First-principles data

formula	symmetry	case	method	net magnetization [μB/atom]
Fe₂CoCu (110) surface	Pmmm, no. 47	film thickness 8.3 Å	DFT-PBE	1.7